Simulation summary

ωB97M-V/SMD//B3LYP-D4 predicts that the second transition state in the aqueous cleavage of the Si-O bond of Si(OH)2F-OSiH3 (a cluster model of SiO2) by OH⁻ with N(CH3)4⁺ (3 further explicit waters, etchant at 1 mol/L, its parts already together, associative path; at this point: Si-O breaks) has a Si-O Wiberg bond order (bond to the leaving group) of 0.21, an intrinsic atomic orbital charge on the central Si of 1.93 e and an intrinsic atomic orbital charge on the leaving O of -1.06 e.
ωB97M-V/SMD//B3LYP-D4 gives the first transition state in the aqueous cleavage of the Si-O bond of Si(OH)-O at a corner of the prism Si6O9, on the edge between its two triangles, whose other corners bear H (a cluster model of SiO2) by H3PO4 (3 further explicit waters, etchant at 1 mol/L, associative path; at this point: Si-O forms) a Si-O Wiberg bond order (bond to the leaving group) of 0.69, an intrinsic atomic orbital charge on the central Si of 1.91 e, an intrinsic atomic orbital charge on the leaving O of -1.00 e and a Si-O Wiberg bond order (forming bond) of 0.18.
ωB97M-V/SMD//B3LYP-D4 gives the second intermediate in the aqueous cleavage of the Si-O bond of SiF2-O in the ring SiF2O(SiH2O)4 (a cluster model of SiO2) by water (3 further explicit waters, in pure water, associative path; at this point: adduct) a Si-O Wiberg bond order (bond to the leaving group) of 0.61, an intrinsic atomic orbital charge on the central Si of 1.94 e and an intrinsic atomic orbital charge on the leaving O of -0.99 e.
ωB97M-V/SMD//B3LYP-D4 gives the first transition state in the aqueous cleavage of the Si-O bond of Si(OSiH3)2(CH3)-OSiH3 (a cluster model of a low-k organosilicate) by HF with HCl (3 further explicit waters, etchant at 1 mol/L, its parts already together, associative path; at this point: Si-F forms and 3 H transfers) a Si-O Wiberg bond order (bond to the leaving group) of 0.72, an intrinsic atomic orbital charge on the central Si of 1.79 e, an intrinsic atomic orbital charge on the leaving O of -1.00 e and a Si-F Wiberg bond order (forming bond) of 0.24.